DFT results

beta-K2SO4-type caesium selenate; r2SCAN; strongest infrared line: 848 cm-1; strongest infrared line's intensity: 486 km/mol; total infrared intensity: 2106 km/mol; highest polar longitudinal frequency: 892 cm-1
Ag3Ga3SiSe8 in P-4; r²SCAN+rVV10 and r²SCAN; strongest infrared line: 431 cm-1; strongest infrared line's intensity: 644 km/mol; total infrared intensity: 2939 km/mol; highest polar longitudinal frequency: 439 cm-1
Mg2Cd2TeSe3 in C2; r²SCAN+rVV10 and r²SCAN; strongest infrared line: 284 cm-1; strongest infrared line's intensity: 340 km/mol; total infrared intensity: 1714 km/mol; highest polar longitudinal frequency: 313 cm-1
CoSnF4 in P-1; r²SCAN+U and HSE06; strongest infrared line: 388 cm-1; strongest infrared line's intensity: 251 km/mol; total infrared intensity: 1868 km/mol; highest polar longitudinal frequency: 514 cm-1
LuSF in R-3m, #166; r2SCAN; strongest infrared line: 187 cm-1; strongest infrared line's intensity: 654 km/mol; total infrared intensity: 1104 km/mol; highest polar longitudinal frequency: 355 cm-1
RbGeIO6 in P312, #149; r2SCAN; strongest infrared line: 535 cm-1; strongest infrared line's intensity: 2226 km/mol; total infrared intensity: 4453 km/mol; highest polar longitudinal frequency: 746 cm-1
AgRhF6 in P21/c; PBEsol+U; strongest infrared line: 607 cm-1; strongest infrared line's intensity: 481 km/mol; total infrared intensity: 2037 km/mol; highest polar longitudinal frequency: 659 cm-1
PtS2 in R-3m; r²SCAN+rVV10 and r²SCAN; strongest infrared line: 317 cm-1; strongest infrared line's intensity: 310 km/mol; total infrared intensity: 310 km/mol; highest polar longitudinal frequency: 332 cm-1
Tm(HCO2)3 (thulium(III) formate) in R3m, #160; r2SCAN; strongest infrared line: 1602 cm-1; strongest infrared line's intensity: 3750 km/mol; total infrared intensity: 6972 km/mol; highest polar longitudinal frequency: 3081 cm-1
CsNiPdF5 in Imma; r²SCAN+U and HSE06; strongest infrared line: 519 cm-1; strongest infrared line's intensity: 450 km/mol; total infrared intensity: 1562 km/mol; highest polar longitudinal frequency: 585 cm-1
Pb3Fe2F12 in P-1, #2; r²SCAN+U and HSE06; strongest infrared line: 460 cm-1; strongest infrared line's intensity: 625 km/mol; total infrared intensity: 6211 km/mol; highest polar longitudinal frequency: 594 cm-1
K2MoO4 in C2/m; r2SCAN; strongest infrared line: 833 cm-1; strongest infrared line's intensity: 731 km/mol; total infrared intensity: 2636 km/mol; highest polar longitudinal frequency: 912 cm-1
CaHAsO4·2H2O in Cc, #9; r²SCAN+rVV10 and r²SCAN; strongest infrared line: 3002 cm-1; strongest infrared line's intensity: 1411 km/mol; total infrared intensity: 12094 km/mol; highest polar longitudinal frequency: 3604 cm-1
AgCr3O8 in C2/m, #12; r²SCAN+U and HSE06; strongest infrared line: 789 cm-1; strongest infrared line's intensity: 4032 km/mol; total infrared intensity: 10602 km/mol; highest polar longitudinal frequency: 1007 cm-1
BaSi2O2N2 in Pbcn, #60; r2SCAN; strongest infrared line: 843 cm-1; strongest infrared line's intensity: 1496 km/mol; total infrared intensity: 6590 km/mol; highest polar longitudinal frequency: 1087 cm-1
Li2P2S6 in C2/m, #12; r2SCAN; strongest infrared line: 512 cm-1; strongest infrared line's intensity: 1292 km/mol; total infrared intensity: 4072 km/mol; highest polar longitudinal frequency: 671 cm-1
SrCaTeSe in R3m, #160; r²SCAN+rVV10 and r²SCAN; strongest infrared line: 159 cm-1; strongest infrared line's intensity: 554 km/mol; total infrared intensity: 925 km/mol; highest polar longitudinal frequency: 235 cm-1
2H-silver gallate in P63/mmc, #194; r2SCAN; strongest infrared line: 365 cm-1; strongest infrared line's intensity: 1425 km/mol; total infrared intensity: 2289 km/mol; highest polar longitudinal frequency: 687 cm-1
BaMnGaF7 in C2/c, #15; r²SCAN+U and HSE06; strongest infrared line: 516 cm-1; strongest infrared line's intensity: 192 km/mol; total infrared intensity: 2345 km/mol; highest polar longitudinal frequency: 567 cm-1
Sr3Cu2O4F2 in I4/mmm; r²SCAN and HSE06; strongest infrared line: 574 cm-1; strongest infrared line's intensity: 2146 km/mol; total infrared intensity: 5223 km/mol; highest polar longitudinal frequency: 664 cm-1
Bi2MgPtO6 in P21/c, #14; r2SCAN; strongest infrared line: 366 cm-1; strongest infrared line's intensity: 1072 km/mol; total infrared intensity: 8291 km/mol; highest polar longitudinal frequency: 628 cm-1
TlHPO3 in P21/c, #14; r2SCAN; strongest infrared line: 2642 cm-1; strongest infrared line's intensity: 2965 km/mol; total infrared intensity: 7662 km/mol; highest polar longitudinal frequency: 2760 cm-1
MgZnSe2 in P3m1; r²SCAN+rVV10 and r²SCAN; strongest infrared line: 299 cm-1; strongest infrared line's intensity: 344 km/mol; total infrared intensity: 921 km/mol; highest polar longitudinal frequency: 337 cm-1
NbO2F (niobium dioxide fluoride) in Ima2, #46; r2SCAN; strongest infrared line: 575 cm-1; strongest infrared line's intensity: 2447 km/mol; total infrared intensity: 8816 km/mol; highest polar longitudinal frequency: 1035 cm-1
RhSbP in P21/c, #14; r2SCAN; strongest infrared line: 304 cm-1; strongest infrared line's intensity: 421 km/mol; total infrared intensity: 1584 km/mol; highest polar longitudinal frequency: 405 cm-1
RbFeSe2 in C2/c; r²SCAN+rVV10 and HSE06; strongest infrared line: 245 cm-1; strongest infrared line's intensity: 221 km/mol; total infrared intensity: 395 km/mol; highest polar longitudinal frequency: 301 cm-1
LiMgPO4 (lithium magnesium orthophosphate) in Pnma, #62; r2SCAN; strongest infrared line: 968 cm-1; strongest infrared line's intensity: 743 km/mol; total infrared intensity: 4105 km/mol; highest polar longitudinal frequency: 1191 cm-1
RbAuCl4 in C2/c; r²SCAN+rVV10 and r²SCAN; strongest infrared line: 348 cm-1; strongest infrared line's intensity: 105 km/mol; total infrared intensity: 307 km/mol; highest polar longitudinal frequency: 361 cm-1
MgHg3Te4 in Pmn21, #31; r²SCAN+rVV10 and r²SCAN; strongest infrared line: 245 cm-1; strongest infrared line's intensity: 208 km/mol; total infrared intensity: 1347 km/mol; highest polar longitudinal frequency: 259 cm-1
α-NaNH2 in Fddd; r2SCAN; strongest infrared line: 262 cm-1; strongest infrared line's intensity: 131 km/mol; total infrared intensity: 649 km/mol; highest polar longitudinal frequency: 3449 cm-1
Al5O3N3 in Pmm2, #25; r2SCAN; strongest infrared line: 676 cm-1; strongest infrared line's intensity: 1762 km/mol; total infrared intensity: 9044 km/mol; highest polar longitudinal frequency: 1083 cm-1
Rb3(B12H12)I in R-3m, #166; r2SCAN; strongest infrared line: 2537 cm-1; strongest infrared line's intensity: 2229 km/mol; total infrared intensity: 4979 km/mol; highest polar longitudinal frequency: 2587 cm-1